{"formula": "CaZnIn₅", "sg": "P4/mmm, tetragonal", "case": "tin-for-zinc substitution (Sn(Zn)), 1 in 4", "xc": "HSE06 hybrid DFT", "substitution energy E_sub [eV]": 0.47}
{"formula": "BaZnP2O7", "sg": "P-1", "case": "Lu substituting for Ba, 1 in 4", "xc": "BLYP+D3", "remark": "doubtful: it includes the strain energy of another functional's geometry", "substitution energy E_sub [eV]": 2.81}
{"formula": "Ca₅NbN₄F₂", "sg": "Amm2, orthorhombic", "case": "antimony-for-niobium substitution (Sb(Nb)), 1 in 4", "xc": "HSE06 hybrid DFT", "remark": "doubtful: it includes the strain energy of another functional's geometry", "substitution energy E_sub [eV]": 4.04}
{"formula": "AgGa₂Se₄", "sg": "I4̄, tetragonal", "case": "zinc-for-gallium substitution (Zn(Ga)) (site 2 of 2), 1 in 10", "xc": "MACE-MPA-0 (machine-learned potential)", "substitution energy E_sub [eV]": 1.00}
{"formula": "InGa₃P₄", "sg": "Amm2, orthorhombic", "case": "tellurium-for-phosphorus substitution (Te(P)) (next to 4 Ga), 1 in 16", "xc": "optB86b-vdW", "remark": "doubtful: it includes the strain energy of another functional's geometry", "substitution energy E_sub [eV]": 1.04}
{"formula": "MgZnGaAl₂", "sg": "I4mm, tetragonal", "case": "indium-for-magnesium substitution (In(Mg)), 1 in 5", "xc": "HSE06 hybrid DFT", "substitution energy E_sub [eV]": 0.47}
{"formula": "TaNb₃O₁₀", "sg": "P1, triclinic", "case": "fluorine-for-oxygen substitution (F(O)) (site 2 of 10), 1 in 20", "xc": "SevenNet-0 (machine-learned potential)", "substitution energy E_sub [eV]": -0.94}
{"formula": "Zn5S3Te2", "sg": "R3m", "case": "Bi substituting for S (site 3 of 3), 1 in 12", "xc": "MACE-MPA-0 (machine-learned potential)", "substitution energy E_sub [eV]": 2.38}
{"formula": "CaCo₂P₂", "sg": "P3₂21, trigonal", "case": "rhodium-for-cobalt substitution (Rh(Co)) (site 2 of 2), 1 in 12", "xc": "GGA-PBEsol", "substitution energy E_sub [eV]": -0.17}
{"formula": "fergusonite LaNbO4", "sg": "C2/c", "case": "Se substituting for Nb, 1 in 4", "xc": "HSE06 hybrid DFT", "substitution energy E_sub [eV]": 8.75}
{"formula": "Cu₁₀Sn₃", "sg": "P6₃/m, hexagonal", "case": "cadmium-for-tin substitution (Cd(Sn)), 1 in 6", "xc": "r2SCAN meta-GGA", "remark": "doubtful", "substitution energy E_sub [eV]": -0.12}
{"formula": "beta-Nb₂C", "case": "magnesium-for-niobium substitution (Mg(Nb)), 1 in 18", "xc": "r2SCAN+SOC", "remark": "doubtful: it includes the strain energy of another functional's geometry", "substitution energy E_sub [eV]": 2.14}
{"formula": "Ga₂TeS", "case": "tin-for-gallium substitution (Sn(Ga)) (next to 1 Ga and 3 Te) in a sheet, 1 in 18", "xc": "GGA-PBEsol", "substitution energy E_sub [eV]": 1.24}
{"formula": "TiRhP", "sg": "P31m, trigonal", "case": "arsenic-for-phosphorus substitution (As(P)) (next to 6 Rh and 3 Ti), 1 in 9", "xc": "GGA-PBEsol", "substitution energy E_sub [eV]": 1.01}
{"formula": "alpha-Ga₂O₃", "case": "hydrogen-for-oxygen substitution (H(O)), 1 in 24", "xc": "r2SCAN meta-GGA", "substitution energy E_sub [eV]": 6.03}
{"formula": "Ru₂CoAl₃", "sg": "P3̄m1, trigonal", "case": "silver-for-ruthenium substitution (Ag(Ru)), 1 in 12", "xc": "vdW-DF2", "remark": "doubtful: it includes the strain energy of another functional's geometry", "substitution energy E_sub [eV]": 1.08}
{"formula": "Ba₂Cu₂Cd₂S₅", "sg": "C2/m, monoclinic", "case": "zinc-for-copper substitution (Zn(Cu)), 1 in 6", "xc": "PET-OMat-S (machine-learned potential)", "substitution energy E_sub [eV]": 0.06}
{"formula": "MgCdZnSe₃", "sg": "Imm2, orthorhombic", "case": "iron-for-zinc substitution (Fe(Zn)), 1 in 5", "xc": "r2SCAN meta-GGA", "substitution energy E_sub [eV]": 1.16}
{"formula": "BaAu2GaSi", "sg": "Cmme", "case": "Ag substituting for Au (4-fold site), 1 in 12", "xc": "HSE06 hybrid DFT", "substitution energy E_sub [eV]": 0.45}
{"formula": "Ti₃Pd₅", "sg": "P4/mmm, tetragonal", "case": "lithium-for-titanium substitution (Li(Ti)) (next to 9 Pd and 5 Ti), 1 in 12", "xc": "HSE06 hybrid DFT", "substitution energy E_sub [eV]": 0.58}
{"formula": "WCl4", "sg": "C2/m", "case": "Br substituting for Cl (site 1 of 3), 1 in 24", "xc": "DFT-LDA", "remark": "doubtful: it includes the strain energy of another functional's geometry", "substitution energy E_sub [eV]": 0.36}
{"formula": "ScNbCo₄", "sg": "F4̄3m, cubic", "case": "zinc-for-cobalt substitution (Zn(Co)), 1 in 16", "xc": "HSE06 hybrid DFT", "substitution energy E_sub [eV]": -0.57}
{"formula": "La2Zn3Ge", "sg": "Pmm2", "case": "Cd substituting for Zn (next to 2 Ge and 1 Zn), 1 in 12", "xc": "r2SCAN+D3(BJ)-ATM+SOC", "remark": "doubtful: it includes the strain energy of another functional's geometry", "substitution energy E_sub [eV]": 0.31}
{"formula": "ScZn₂BiO₆", "sg": "R3, rhombohedral", "case": "indium-for-zinc substitution (In(Zn)) (site 2 of 2), 1 in 8", "xc": "vdW-DF-cx", "remark": "doubtful: it includes the strain energy of another functional's geometry", "substitution energy E_sub [eV]": -0.43}
{"formula": "In₂Si₂O₇", "sg": "C2/m, monoclinic", "case": "palladium-for-indium substitution (Pd(In)), 1 in 6", "xc": "r2SCAN meta-GGA", "substitution energy E_sub [eV]": 4.83}
{"formula": "ZnGaAsS", "sg": "R3m", "case": "In substituting for Ga, 1 in 13", "xc": "r2SCAN+D3(BJ)-ATM+SOC", "remark": "doubtful: it includes the strain energy of another functional's geometry", "substitution energy E_sub [eV]": 0.47}
{"formula": "Ca2SnO4", "sg": "Pbam", "case": "Ge substituting for Sn, 1 in 8", "xc": "GGA-PBEsol", "substitution energy E_sub [eV]": 0.26}
{"formula": "PtAuAl₄", "sg": "P4/mmm, tetragonal", "case": "cadmium-for-aluminum substitution (Cd(Al)), 1 in 16", "xc": "GGA-PBEsol", "substitution energy E_sub [eV]": 1.04}
{"formula": "Ba₂PtInO₆", "sg": "Fm3̄m, cubic", "case": "nitrogen-for-oxygen substitution (N(O)), 1 in 24", "xc": "HSE06 hybrid DFT", "remark": "doubtful: it includes the strain energy of another functional's geometry", "substitution energy E_sub [eV]": 4.01}
{"formula": "YSc₂Al₃N₆", "sg": "P3̄m1, trigonal", "case": "sulfur-for-nitrogen substitution (S(N)) (next to 6 Al), 1 in 24", "xc": "TM", "remark": "doubtful: it includes the strain energy of another functional's geometry", "substitution energy E_sub [eV]": 0.87}
{"formula": "Ag2HgSiSe3Te", "sg": "Cm", "case": "Br substituting for Se (site 2 of 2), 1 in 12", "xc": "HSE06 hybrid DFT", "substitution energy E_sub [eV]": 0.34}
{"formula": "Pt6Pd4Si5", "sg": "C2", "case": "Co substituting for Pt (site 5 of 6), 1 in 12", "xc": "r2SCAN+rVV10", "remark": "doubtful: it includes the strain energy of another functional's geometry", "substitution energy E_sub [eV]": 0.87}